Computed values

compound & case & functional & remark & result \\
\hline
InGaZnO4 (amorphous) & O atom (neighbours Ga at 1.82 Å (which has 4 O), Zn at 1.98 Å (4 O), In at 2.10 Å (5 O)), defect-free, quenched sample 6, 1 eV broadening, energy scale calibrated to ZnO's measured peak & r2SCAN with half a core hole & such values missed their lab check; a learned potential made the glass & rising-edge energy at 0.25 Mb in the O K-edge absorption spectrum 532.01 eV; center of gravity of the O K-edge absorption from 528 to 548 eV 538.80 eV; O K-edge XAS peak position (1st of 3 peaks) 535.2 eV; absorption peak position E_peak at the O K edge (peak 2 of 3) 537.3 eV; energy of the 3rd of 3 peaks in the O K-edge XAS spectrum 539.5 eV \\
a-In-Ga-O (cation ratio In:Ga = 3:1) & O atom (neighbours Ga at 1.86 Å (which has 4 O), In at 2.09 Å (6 O), In at 2.15 Å (6 O); 3.41 Å from the defect) at an O vacancy (charge +2; the missing O was bonded to 3 In and 1 Ga; nearest metals In at 2.4 Å, In at 2.4 Å, In at 2.7 Å, Ga at 3.0 Å and Ga at 3.5 Å), 1 eV broadening, energy scale calibrated to ZnO's measured peak & LAK with a full core hole on r2SCAN geometries & such values missed their lab check; a learned potential made the glass; includes a lasting rearrangement of the glass & rising-edge energy at 0.25 Mb in the O K-edge absorption spectrum 531.84 eV; center of gravity of the O K-edge absorption from 528 to 548 eV 538.32 eV; O K-edge XAS peak position (1st of 2 peaks) 534.4 eV; absorption peak position E_peak at the O K edge (peak 2 of 2) 537.7 eV \\
In-Ga-Zn oxide (amorphous, 1:1:4 metal atomic ratio) & O atom (neighbours Zn at 1.94 Å (which has 4 O), Zn at 1.94 Å (4 O), Zn at 1.94 Å (4 O), Zn at 2.27 Å (5 O)), defect-free, quenched sample 3, 1 eV broadening, energy scale calibrated to ZnO's measured peak & r2SCAN with a full core hole & such values missed their lab check; a learned potential made the glass & rising-edge energy at 0.25 Mb in the O K-edge absorption spectrum 531.62 eV; center of gravity of the O K-edge absorption from 528 to 548 eV 538.56 eV; O K-edge XAS peak position (1st of 2 peaks) 533.4 eV; absorption peak position E_peak at the O K edge (peak 2 of 2) 537.2 eV \\
amorphous In-Ga oxide (In:Ga = 1:1) & O atom (neighbours In at 2.12 Å (which has 5 O), In at 2.17 Å (6 O), In at 2.20 Å (6 O), In at 2.30 Å (6 O)), defect-free, quenched sample 3, 1 eV broadening, energy scale calibrated to ZnO's measured peak & r2SCAN with a full core hole & such values missed their lab check; a learned potential made the glass & rising-edge energy at 0.25 Mb in the O K-edge absorption spectrum 531.87 eV; center of gravity of the O K-edge absorption from 528 to 548 eV 538.16 eV; O K-edge XAS peak position (1st of 3 peaks) 533.3 eV; absorption peak position E_peak at the O K edge (peak 2 of 3) 536.4 eV; energy of the 3rd of 3 peaks in the O K-edge XAS spectrum 538.8 eV \\
In2O3 (amorphous) & O atom (neighbours In at 2.11 Å (which has 5 O), In at 2.22 Å (6 O), In at 2.23 Å (6 O), In at 2.26 Å (6 O)), defect-free, quenched sample 1, 1 eV broadening, energy scale calibrated to ZnO's measured peak & r2SCAN with a full core hole & such values missed their lab check; a learned potential made the glass & rising-edge energy at 0.25 Mb in the O K-edge absorption spectrum 531.41 eV; center of gravity of the O K-edge absorption from 528 to 548 eV 538.33 eV; O K-edge XAS peak position (1st of 2 peaks) 533.0 eV; absorption peak position E_peak at the O K edge (peak 2 of 2) 537.2 eV \\
In-Ga-Zn oxide (amorphous, 2:1:1 metal atomic ratio) & O atom (neighbours In at 2.01 Å (which has 4 O), In at 2.09 Å (5 O), In at 2.12 Å (5 O)), defect-free, quenched sample 1, 1 eV broadening, energy scale calibrated to ZnO's measured peak & r2SCAN with half a core hole & such values missed their lab check; a learned potential made the glass & rising-edge energy at 0.25 Mb in the O K-edge absorption spectrum 531.11 eV; center of gravity of the O K-edge absorption from 528 to 548 eV 538.38 eV; O K-edge XAS peak position (1st of 3 peaks) 532.6 eV; absorption peak position E_peak at the O K edge (peak 2 of 3) 535.8 eV; energy of the 3rd of 3 peaks in the O K-edge XAS spectrum 537.9 eV \\
Ga2O3 (amorphous) & O atom (neighbours Ga at 1.76 Å (which has 4 O), Ga at 1.80 Å (4 O)), defect-free, quenched sample 3, 1 eV broadening, energy scale calibrated to ZnO's measured peak & LAK with a full core hole on r2SCAN geometries & such values missed their lab check; a learned potential made the glass & rising-edge energy at 0.25 Mb in the O K-edge absorption spectrum 532.12 eV; center of gravity of the O K-edge absorption from 528 to 548 eV 538.78 eV; O K-edge XAS peak position (1st of 4 peaks) 534.5 eV; absorption peak position E_peak at the O K edge (peak 2 of 4) 539.5 eV; energy of the 3rd of 4 peaks in the O K-edge XAS spectrum 544.2 eV; E_peak (O K-edge XAS, peak 4 of 4) 547.3 eV \\
In-Ga-Zn oxide (amorphous, 1:2:1 metal atomic ratio) & O atom (neighbours Ga at 1.82 Å (which has 4 O), Ga at 1.96 Å (6 O), Zn at 1.97 Å (5 O)), defect-free, quenched sample 3, 1 eV broadening, energy scale calibrated to ZnO's measured peak & r2SCAN with half a core hole & such values missed their lab check; a learned potential made the glass & rising-edge energy at 0.25 Mb in the O K-edge absorption spectrum 532.61 eV; center of gravity of the O K-edge absorption from 528 to 548 eV 539.07 eV; O K-edge XAS peak position (1st of 3 peaks) 535.4 eV; absorption peak position E_peak at the O K edge (peak 2 of 3) 538.0 eV; energy of the 3rd of 3 peaks in the O K-edge XAS spectrum 542.9 eV \\
In-Ga-Zn oxide (amorphous, 5:1:6 metal atomic ratio) & O atom (neighbours Zn at 1.94 Å (which has 4 O), In at 2.16 Å (6 O), In at 2.20 Å (5 O)), defect-free, quenched sample 1, 1 eV broadening, energy scale calibrated to ZnO's measured peak & LAK with a full core hole on r2SCAN geometries & such values missed their lab check; a learned potential made the glass & rising-edge energy at 0.25 Mb in the O K-edge absorption spectrum 530.89 eV; center of gravity of the O K-edge absorption from 528 to 548 eV 538.19 eV; O K-edge XAS peak position (1st of 5 peaks) 532.7 eV; absorption peak position E_peak at the O K edge (peak 2 of 5) 536.0 eV; energy of the 3rd of 5 peaks in the O K-edge XAS spectrum 538.6 eV; E_peak (O K-edge XAS, peak 4 of 5) 542.6 eV \\
In-Ga-Zn oxide (amorphous, 2:1:2 metal atomic ratio) & O atom (neighbours Ga at 1.81 Å (which has 4 O), Ga at 1.85 Å (4 O), Zn at 1.95 Å (4 O)), defect-free, quenched sample 1, 1 eV broadening, energy scale calibrated to ZnO's measured peak & r2SCAN with half a core hole & such values missed their lab check; a learned potential made the glass & rising-edge energy at 0.25 Mb in the O K-edge absorption spectrum 532.94 eV; center of gravity of the O K-edge absorption from 528 to 548 eV 539.37 eV; O K-edge XAS peak position (1st of 2 peaks) 537.5 eV; absorption peak position E_peak at the O K edge (peak 2 of 2) 543.2 eV \\
a-In-Zn-O (cation ratio In:Zn = 1:1) & O atom (of a hydroxyl; neighbours Zn at 2.02 Å (which has 4 O), In at 2.21 Å (6 O), Zn at 2.27 Å (5 O); H at 0.990 Å; 0.99 Å from the defect) at interstitial H (charge +1; as a hydroxyl; nearest metals Zn at 2.4 Å, In at 2.5 Å, Zn at 2.6 Å, In at 2.6 Å and In at 2.7 Å), 1 eV broadening, energy scale calibrated to ZnO's measured peak & r2SCAN with half a core hole & such values missed their lab check; a learned potential made the glass & rising-edge energy at 0.25 Mb in the O K-edge absorption spectrum 533.11 eV; center of gravity of the O K-edge absorption from 528 to 548 eV 539.89 eV; O K-edge XAS peak position (1st of 3 peaks) 535.2 eV; absorption peak position E_peak at the O K edge (peak 2 of 3) 538.6 eV; energy of the 3rd of 3 peaks in the O K-edge XAS spectrum 540.8 eV \\
In-Ga-Zn oxide (amorphous, 1:3:6 metal atomic ratio) & O atom (neighbours Ga at 1.78 Å (which has 4 O), Zn at 1.91 Å (4 O), In at 2.08 Å (6 O)), defect-free, quenched sample 2, 1 eV broadening, energy scale calibrated to ZnO's measured peak & LAK with a full core hole on r2SCAN geometries & such values missed their lab check; a learned potential made the glass & rising-edge energy at 0.25 Mb in the O K-edge absorption spectrum 531.99 eV; center of gravity of the O K-edge absorption from 528 to 548 eV 538.67 eV; O K-edge XAS peak position (1st of 3 peaks) 533.7 eV; absorption peak position E_peak at the O K edge (peak 2 of 3) 536.5 eV; energy of the 3rd of 3 peaks in the O K-edge XAS spectrum 541.0 eV \\